## rhombohedral HgBe₃Br₆ (R-3, no. 148)
hybrid DFT (HSE06) results
calculated direct band gap: 3.76 eV

## rhombohedral TiBr₂ (R3m, no. 160)
rev-vdW-DF2 results
calculated direct band gap: 1.01 eV

## Cs3InO3 (C2/m)
DFT (r2SCAN) results
calculated direct band gap: 2.74 eV

## tetragonal LiAlSi₂N₄ (I-4, no. 82)
hybrid DFT (HSE06) results
calculated direct band gap: 4.95 eV

## AlIrBr6 (C2)
hybrid DFT (HSE06) results
calculated direct band gap: 3.28 eV
calculated SOC-corrected band gap: 3.19 eV

## 3R-WS₂ (R3m, no. 160)
hybrid DFT (HSE06) results
calculated direct band gap: 2.30 eV
measured: smallest direct gap = 2.06 eV (3R, 77 K, A exciton transition energy, exciton binding not added)

## tetragonal Sr₃LaSbTe₃ (P4/mmm, no. 123)
hybrid DFT (HSE06) results
calculated direct band gap: 0.65 eV
calculated SOC-corrected band gap: 0.43 eV

## Sc2CCl2 (R-3m)
r²SCAN+rVV10 results
calculated direct band gap: 1.42 eV

## rhombohedral CaZrS₃ (R-3, no. 148)
DFT (r2SCAN) results
calculated direct band gap: 2.49 eV

## Mg2In2O5 (Pbam)
hybrid DFT (HSE06) results
calculated direct band gap: 3.25 eV
calculated SOC-corrected band gap: 3.25 eV

## trigonal PbCdTeO₆ (P321, no. 150)
hybrid DFT (HSE06) results
calculated direct band gap: 1.65 eV

## tetragonal CaLaAlSiN₄ (I-4, no. 82)
hybrid DFT (HSE06) results
calculated direct band gap: 4.22 eV
calculated SOC-corrected band gap: 4.11 eV
density ρ: 4.66 g/cm^3
signed distance to the hull of all other phases (positive above): 102 meV per atom

## BaIn2SiSe6 (I422)
HSE06+D3 results
calculated direct band gap: 2.83 eV
calculated SOC-corrected band gap: 2.66 eV
density ρ: 4.95 g/cm^3
signed distance to the hull of all other phases (positive above): 64 meV per atom

## BeAlF5 (P4/n)
hybrid DFT (HSE06) results
calculated direct band gap: 10.86 eV

## cubic BaSrAlSbO₆ (F-43m, no. 216)
hybrid DFT (HSE06) results
calculated direct band gap: 3.66 eV
calculated SOC-corrected band gap: 3.66 eV

## tetragonal LiBeGaAs₂ (P-4m2, no. 115)
DFT (r2SCAN) results
calculated direct band gap: 1.52 eV